Formula  System  Theory  Remark  Defect-induced initial-state C 1s CLS of a single atom at 1.2 Å from the centre of the defect [eV]  Defect-induced initial-state Si 2p CLS of a single atom at 1.8 Å from the centre of the defect [eV]  Defect-induced initial-state C 1s CLS of a single atom at 1.9 Å from the centre of the defect [eV]  Defect-induced initial-state Si 2p CLS of a single atom at 2.0 Å from the centre of the defect [eV]  Defect-induced initial-state O 1s CLS of a single atom at 2.1 Å from the centre of the defect [eV]  Defect-induced initial-state O 1s CLS of a single atom at 2.2 Å from the centre of the defect [eV]
SiO2/4H-SiC (polar faces, model 4)  regular C-C bond with added 2 H (charge +2; 0.1 Å into the 4H-SiC from the interface at the Si face (0001) of 4H-SiC; nearest its centre are C at 1.2 Å, H at 1.8 Å and Si at 1.8 Å) in a stack  PBEsol on HSE06 geometries  atoms' shifts narrowly missed their lab check; one small model of the interface; a bond of the stack has broken; the named bond stays whole, and another breaks  1.07  0.99  0.89  1.57  1.26  3.35